transition-state theory on rev-vdW-DF2//r2SCAN+rVV10 (no better than guessing on published processes) predicts that the initial uptake of TiBr4 with no inhibitor on clean Cu(111) vs. SiOCH modelled as methylated a-SiO2 with 2.8 Si-CH3/nm² and 1.4 OH/nm² (10 Pa precursor partial pressure) (remark: this method missed its lab check on sticking probabilities; first steps on ideal surfaces, not a film's selectivity; one patch of a glass that a learned potential made; the limits are for a further step that takes 1 s or no time; the slab may have a lower form; this approach missed its lab check on selectivity; uptake on Cu(111) is rough) has a lower limit of log10 of the uptake-rate ratio Cu(111)/SiOCH at 250 °C of 0.1, a lower limit of log10 of the uptake-rate ratio Cu(111)/SiOCH at 400 °C of -2.5, a lower limit of log10 of the uptake-rate ratio Cu(111)/SiOCH at 550 °C of -4.2, an upper bound of log_10(r_Cu(111)/r_SiOCH), r = uptake rate, at 250 °C of 4.6, an upper bound of log_10(r_Cu(111)/r_SiOCH), r = uptake rate, at 400 °C of 4.6 and an upper bound of log_10(r_Cu(111)/r_SiOCH), r = uptake rate, at 550 °C of 4.5.